Calculated properties

At the DFT (r2SCAN) level, the point defect K_Ba in Ba₂IrNbO₆ in Fm3̄m (1-in-8 replacement) (remark: doubtful) shows a net spin moment of the cell of 0.330 μB and a largest spin moment on one atom of 0.053 μB.

At the DFT (r2SCAN) level, the neutral point defect Va_Al (site 1 of 4) in Al₂InN₄Sc in P3m1 (48-atom supercell) shows a net spin moment of the cell of 3 μB and a largest spin moment on one atom of 0.688 μB.

According to rVV10, the point defect Sn_Cu in orthorhombic CuGeO₃ (1-in-6 replacement) (remark: not the ground state; doubtful: the moment doesn't fit the electron count, so bands are partly filled on this k-mesh) has a net spin moment of the cell of 3.271 μB and a largest spin moment on one atom of 0.497 μB.

At the DFT-LDA level, a neutral I-on-Ge antisite in KGeO6I in P312 (54-atom cell) (remark: doubtful: the moment doesn't fit the electron count, so bands are partly filled on this k-mesh) shows a net spin moment of the cell of 0.677 μB and a largest spin moment on one atom of 0.056 μB.